{"formula": "Sc2C3N6", "sg": "C2/m, monoclinic", "xc": "PET-MAD-S 1.6 (machine-learned potential)", "formation energy from the elements [eV atom⁻¹]": -0.86}
{"formula": "Hg2Be3Se3Te2", "sg": "Cm, monoclinic", "xc": "r²SCAN", "formation energy from the elements [eV atom⁻¹]": -0.46}
{"formula": "CaB2GeO6", "sg": "R-3, rhombohedral", "xc": "TM", "formation energy from the elements [eV atom⁻¹]": -2.47}
{"formula": "ordered AlP0.25As0.75", "sg": "P-4m2, tetragonal", "xc": "r2SCAN-L", "formation energy from the elements [eV atom⁻¹]": -0.63}
{"formula": "CdCaSrBa2", "sg": "P4/mmm, tetragonal", "xc": "r²SCAN", "formation energy from the elements [eV atom⁻¹]": -0.01}
{"formula": "Sn2La2Te", "sg": "R-3m, rhombohedral", "xc": "PET-OMat-S (machine-learned potential)", "formation energy from the elements [eV atom⁻¹]": -0.96}
{"formula": "ordered Hf0.5Zr0.5N", "sg": "P4/mmm, tetragonal", "xc": "PET-OMat-S (machine-learned potential)", "formation energy from the elements [eV atom⁻¹]": -1.81}
{"formula": "Hg3SSeTe", "sg": "Cm, monoclinic", "xc": "DFT-LDA", "remark": "doubtful: it includes the strain energy of another functional's geometry", "formation energy from the elements [eV atom⁻¹]": -0.15}